First-principles data

formula	symmetry	system	theory	remark	result	experiment
orthorhombic yttrium gallium aluminum silicide Y₂GaAl₄Si	Amm2, #38	-	vdW-DF-C09	-	density of states within about 0.2 eV of the Fermi level 0.246 states/eV per atom	-
trigonal Fe-Al compound Fe₂Al	P-3m1, #164	-	HSE06 hybrid DFT	-	volume 12.8 Å³/atom	-
rock-salt lanthanum mononitride	-	-	CHGNet 0.3.0 (machine-learned potential)	-	longitudinal speed of sound in a polycrystal 5.322 km/s; transverse speed of sound in a polycrystal 2.281 km/s; elastic Debye temperature 289.8 K	Debye temperature 300 K (B1, calorimetric, computed per mole of metal atoms, not per mole of all atoms, low-temperature specific heat)
monoclinic yttrium tin silicide Y₂Sn₃Si₂	C2/m, #12	-	HSE06 hybrid DFT	without LO-TO splitting	highest zone-center phonon frequency 374 cm-1	-
tetragonal Ge₇Si	P-4m2, #115	-0.8% (001) biaxial strain	GFN1-xTB (tight binding)	doubtful: the gap is so narrow that the bands may be crossed or inverted	calculated band gap 0.09 eV	-
trigonal strontium magnesium silver arsenide Sr₃Mg₂Ag₂As₄	P-3m1, #164	-	DFT-LDA	doubtful: it includes the strain energy of another functional's geometry	formation energy -0.89 eV/atom	-
tetragonal Na₃SeO₄F	I4/mcm, #140	-	DFT (PBEsol)	-	mean electron effective mass 0.58 m_e	-
trigonal cobalt aluminum silicide Co₂AlSi₂	P-3m1, #164	sheared by +2.25% between the [1-100] and [11-20] axes	r2SCAN meta-GGA	-	density of states within about 0.2 eV of the Fermi level 0.285 states/eV per atom; energy relative to the unstrained cell 2.350 meV/atom; shear stress 2.784 GPa	-
L12 Mn₃Ge	Pm-3m, #221	-0.8% (111) biaxial strain	DFT (PBEsol)	-	net magnetic moment 1.24 μB/atom	unstrained Mn3Ge (D0_22, I4/mmm): saturation moment per atom 0.23 μB (298 K, composition Mn3.4Ge)
cubic Ru₈Mn₄SbAs₃	Pm-3m, #221	-2.25% [001] uniaxial strain, lateral dimensions fixed	PBEsol+DMFT	-	largest lasting moment of a d shell in the paramagnet 3.537 μB; largest instantaneous moment of a d shell 3.693 μB	-
orthorhombic Hf-Zr-In compound HfZr₆In	Amm2, #38	ε_[001] = +0.8%, uniaxial	r²SCAN+SOC	-	density of states within about 0.4 eV of the Fermi level 1.161 states/eV per atom	-
hexagonal tin germanide SnGe₂	P6₂22, #180	-	SCAN	-	formation energy 0.35 eV/atom	-